Simulation summary

AlMe2Cl on the 2×1-reconstructed Ge(100) surface, H-terminated with one H on each dimer atom, molecular adsorbate, areal density 0.78 nm⁻² | r2SCAN+rVV10 | adsorbate charge state from Bader charge analysis (net charge, electron gain negative): -0.01 e | ΔE_vac on adsorption: 0.14 eV
ClF₃ adsorbed on monolayer MoS₂ (freestanding), molecular adsorbate, areal density 0.72 nm⁻² | r2SCAN+rVV10 | adsorbate charge state from Bader charge analysis (net charge, electron gain negative): -0.15 e | ΔE_vac on adsorption: 0.41 eV
H₂O on bare CoSi₂(111) terminated by a Si-Co-Si trilayer, molecular adsorbate, areal density 0.91 nm⁻² | r2SCAN+rVV10 | adsorbate charge state from Bader charge analysis (net charge, electron gain negative): -0.03 e | change in work function on adsorption (ΔΦ): -0.65 eV
CHCHCCHCHC* on Ni(111) | rev-vdW-DF2 | sum of net atomic Bader charges over the adsorbate: -1.11 e | adsorption-induced work function shift Δφ for a surface area of 0.85 nm² per adsorbate: -0.79 eV | wavenumber of the stiffest harmonic adsorbate mode: 3002 cm⁻¹
Cu(CH3CH(CH2)CH3) adsorbed on Al-terminated θ-CuAl2(001) | rev-vdW-DF2 | sum of net atomic Bader charges over the adsorbate: -0.80 e | adsorption-induced work function shift Δφ for a surface area of 1.46 nm² per adsorbate: 0.12 eV | wavenumber of the stiffest harmonic adsorbate mode: 2997 cm⁻¹
SiH₂Cl₂ adsorbed on the hydroxylated bixbyite In₂O₃ (111) surface (3.4 bridging OH nm⁻²), molecular adsorbate, areal density 0.56 nm⁻² | r2SCAN+rVV10 (remark: a bond of the surface opens) | adsorbate charge state from Bader charge analysis (net charge, electron gain negative): 0.11 e | ΔE_vac on adsorption: 0.80 eV
ZrCl4 adsorbed on bare Ru(0001), coverage 0.99 per nm², intact | r2SCAN+rVV10 | adsorbate charge state from Bader charge analysis (net charge, electron gain negative): -0.58 e | change in work function on adsorption (ΔΦ): -0.48 eV
SiMe2(NMe2)2 adsorbed on TiN(111), with a full layer of O in the places of the next N, and H on one O in three, molecular adsorbate, areal density 1.08 nm⁻² | r2SCAN+rVV10 (remark: an idealized termination; at best metastable, as a reacted form is lower in r2SCAN+rVV10) | adsorbate charge state from Bader charge analysis (net charge, electron gain negative): 0.12 e | change in work function on adsorption (ΔΦ): -0.63 eV